First-principles data

At the r²SCAN+rVV10 level, the reaction H2(g) + CH3* → H* + CH4(g) (exchange with a surface group; the molecule's H atom bonds to the surface group's C atom, and the rest of the molecule stays on the surface) at a surface In atom on InN (10-10) surface, otherwise clean (adjacent N-H group, surface supercell of 1.61 nm²) shows a d(H–C) at the TS (bond formed) of 1.45 Å, a TS bond length of the H–H bond that is cleaved of 1.01 Å, a TS bond length of the In–C bond that is cleaved of 2.35 Å and a minimum possible magnitude of the imaginary frequency at the saddle point of 1075 1/cm.
At the rev-vdW-DF2 on r²SCAN+rVV10 geometries level, the reaction Zn-O + H2 → Zn-H + H-O of one molecule with one Zn-O bond in Zn<sub>2</sub>SiO<sub>4</sub> (amorphous) (for one 3.4 Å bond chosen for a low-energy transition state, attacked Zn bonded to 3 O, leaving O bonded to 1 Si and 1 Zn at 107° and 120° to that bond) (remark: barely checked against measurements; a learned potential made the glass; other bonds change too; probably about 0.2 eV too low, to judge by coupled cluster on molecules; the search is unsure in glasses with a metal; reducing the cations instead may be far more favourable; the attacked bond doesn't fully break; counted from a lower form of the glass) shows a transition-state energy relative to the gas-phase molecule and pristine glass of 0.15 eV.